DFT results

RbOCN [Pbcm] | r2SCAN+rVV10 | bulk modulus B 25 GPa
CuTiO2 [P-1] | r2SCAN+U (remark: the magnetic order is undecided) | total magnetic moment per atom 0.1 μB/atom
Cl1 O3 Sc1 Sr2 [C2/m] | r2SCAN+rVV10 | ρ_calc 4.35 g/cm³ | energy above the lowest-energy combination of other phases 67 meV atom⁻¹ | cohesive energy per atom 5.89 eV per atom
Mg3 S1 Sb2 [P-6m2], start: HSE06 | G0W0@HSE06 with spin-orbit coupling | energy margin of the class assignment at the G0W0 level 0.48 eV | signed inversion gap at the G0W0 level (negative when bands are inverted) -1.06 eV | lasting inversion energy from one-shot GW -0.48 eV
HfNb2C3 [C2/m], no spin | DFT-r2SCAN | ρ_calc 9.54 g/cm³ | cohesive energy per atom 7.81 eV per atom | electronic DOS g(E_F) 0.285 per eV per atom
TiW3Mn4 [P-4m2], double counting: fixed, bands: r2scan, kelvin: 600 | r2SCAN+DMFT at 600 K with a fixed double counting, paramagnetic | band gap of the paramagnetic state from DMFT 0.0 eV | largest long-lived local moment of the paramagnet along a single axis from dynamical mean-field theory 1.41 μ_B
ErCrCoSi₂ (erbium chromium cobalt silicide) [P4/nmm] | DFT-r2SCAN (remark: 4f moments left out) | maximum local magnetic moment 2.74 μ_B | saturation magnetisation μ_0M_s 0.00 T | magnitude of the spin polarization at the Fermi level 0.00 % | FM stabilisation energy against the most favourable competing order -342 meV per magnetic atom
tetragonal Nb₄N₃ | DFT-r2SCAN | formation enthalpy -1.1 eV per atom
W₄Fe₂Ge (tungsten iron germanide) [Pnma] | DFT-r2SCAN | mean atomic volume 14 Å³ per atom
As4 Sb2 Zn3 [P2₁] | DFT-r2SCAN | mean atomic volume 25 Å³ per atom
PtMoTe4 [P-1] | r2SCAN+rVV10 | total magnetic moment per atom 0.0 μB/atom
ZnGaSnSb₃ (zinc gallium tin antimonide) [P2], no spin | r2SCAN+rVV10 | ρ_calc 5.66 g/cm³ | cohesive energy per atom 2.86 eV per atom | electronic DOS g(E_F) 0.014 per eV per atom